DFT results

compound  symmetry  system  method  remark  result
LiZrTiTaC2S2  R3m  no spin  r²SCAN  -  volume per atom 14 Å^3/atom
triclinic TiFe2La2Ca2KSbO12  P-1, triclinic  -  r²SCAN  -  signed distance to the hull of all other phases (positive above) 26 meV/atom
tetragonal V2NbSi  P42/mmc, tetragonal  (102) surface plane  r²SCAN  -  E_surf 2.2 J/m²
triclinic Mo2NiO7  P-1, triclinic  -  HSE  -  volume per atom 12 Å^3/atom
hexagonal Al3FeTa2  P63/mmc, hexagonal  -  r²SCAN  -  ΔEf -0.4 eV atom⁻¹
tetragonal Ru2La2BaGe2O  P4/nmm, tetragonal  -  r²SCAN  -  density 7.22 g/cc; crystal binding energy relative to isolated atoms 5.35 eV atom⁻¹; DOS at EF 0.605 per eV per atom
Ti5Ta2Si2N10  P-3m1  -  r²SCAN  -  ΔEf -1.6 eV atom⁻¹
trigonal In3Pt2  P-3m1, trigonal  (0001) surface plane  r²SCAN  -  E_surf 1.0 J/m²
triclinic Zn8Ge6IrNbO24  P-1, triclinic  -  r²SCAN, without spin-orbit coupling, averaged at 300 K, over all directions  -  mean hole effective mass mh* 7.91 m₀
monoclinic Zn3Au3Pt10  C2/m, monoclinic  -  r²SCAN  -  net magnetization 0.0 μB/atom
tetragonal Ir2Cs3Ge2  I4/mmm, tetragonal  -  r²SCAN+rVV10  -  volume per atom 42 Å^3/atom
trigonal Zr9Be8PbSi8Bi  P-3m1, trigonal  -  r²SCAN  -  degree of elongation of the equilibrium particle shape 1; Wulff area fraction of the main facet family 94 %
tetragonal TaAgRb2O4  P4/mmm, tetragonal  elements: metals  r²SCAN  -  minimum swap energy ΔE_swap over pairs of unlike atoms 2.12 eV
monoclinic SnMgCuLiS4  Pc, monoclinic  -  r²SCAN  -  net magnetization 0.0 μB/atom
Ag3In  P63/mmc  -  r²SCAN  -  net magnetization 0.0 μB/atom
NaCl-type zirconium monosulfide  -  (100) surface plane  r²SCAN  -  workfunction 3.2 eV
triclinic MgCuSe4O10  P-1, triclinic  -  r²SCAN+U+rVV10  -  K0 32 GPa
orthorhombic AlBa2KO4  Pnma, orthorhombic  -  r²SCAN  -  ΔEf -2.8 eV atom⁻¹
tetragonal GaMg2LiTe4  I-42m, tetragonal  -  r²SCAN+rVV10  -  K0 34 GPa
CoGa2S4  I-4  -  r²SCAN  -  ΔEf -0.7 eV atom⁻¹
monoclinic Ca4LiNaRb2I12  C2/m, monoclinic  -  r²SCAN  -  density 3.53 g/cc; signed distance to the hull of all other phases (positive above) 16 meV/atom; crystal binding energy relative to isolated atoms 3.12 eV atom⁻¹
LiPtZn2  F-43m  (110) surface  r²SCAN+rVV10  -  workfunction 4.2 eV
yttrium orthoaluminate perovskite  -  (112) surface plane  r²SCAN  -  E_surf 1.7 J/m²
tetragonal Nd4Si2O7S3  I41/amd, tetragonal  -  HSE  4f levels left out  theoretical smallest valence-to-conduction band separation at the same k-point 3.61 eV